DFT results

Q: What does r2SCAN + spin-orbit coupling give for CsK₂AgBr₄ (Cmcm)?
A: The VB spin splitting is 0.00 meV, the linear spin-splitting coefficient for holes is 0.00 eV Å, the conduction band spin-splitting energy is 0.00 meV and the k-linear conduction-band spin-splitting coefficient is 0.00 eV Å.

Task: estimate the r2SCAN+rVV10 result for KSr₃Br₇ (Cmcm).
Answer: formation energy from the elements -2.27 eV atom⁻¹